compound  symmetry  case  theory  DOS near EF (about ±0.2 eV) [states/eV per atom]
tetragonal Mg8La(110) surface  I4/mmm, no. 139  film thickness 20.3 Å  LDA  0.559